Compound	System	Method	Remark	E_CBM(Γ) − E_vac (top side) [eV]	Fraction of the CBM state localized on layer 1 from the bottom [%]	Fraction of the CBM state localized on layer 2 from the bottom [%]	Fraction of the CBM state localized on layer 3 from the bottom [%]	Fraction of the CBM state localized on layer 4 from the bottom [%]	Fraction of the CBM state localized on layer 5 from the bottom [%]
a 5-layer stack of InSe in AbbA BccB AbbA CaaC AbbA stacking	sites lettered from the bottom, anions in capitals	rev-vdW-DF2 with spin-orbit coupling	not checked against measurements	-5.058	18	23	22	20	17